Simulation summary

Crystal & Space group & Theory & Result \\
\hline
orthorhombic RbCu$_4$S$_3$ & Cmcm & r2SCAN+rVV10, from the Fermi surface & mean plasma frequency 2.16 eV \\
monoclinic LiAgAs$_2$Te$_4$ & Cm & r2SCAN+rVV10 & density 6.04 g/cm³; energy above competing phases 27 meV/atom; cohesive energy 2.83 eV/atom \\